First-principles data

compound & symmetry & case & theory & remark & result \\
\hline
a shorted capacitor of tetragonal (P4mm) BaTiO3 (001) between Pt(001) electrodes & - & 25 cation planes thick, ending in BaO, fcc Pt strained to fit the film, abrupt single-domain model & r²SCAN+rVV10 & not checked against measurements & electric field in the film perpendicular to the interfaces (positive in the polarisation direction) 1.0 MV/cm \\
HZO & Pc, monoclinic & La-C pair (La_Zr–C_O), polar orthorhombic phase, Hf and Zr in alternate (001) planes, charge 0, spin 1/2, on the O site with 1 Hf and 2 Zr at a mean 2.11 Å, about C1 symmetry, nucleus: O with 1 C at 1.44 Å, 2 Hf at 2.28 to 2.37 Å and 2 Zr at 2.37 to 2.38 Å, 1.44 Å from the atom with the most spin & DD-PBE0 on HSE06 geometries & - & ¹⁷O isotropic hyperfine coupling constant -9.38 MHz; axial component of the ¹⁷O hyperfine tensor, (A∥ − A_iso)/2 -15.3 MHz; ¹⁷O CQ -6.89 MHz; spin-up minus spin-down electron count in the atom's Voronoi cell 0.094 electrons \\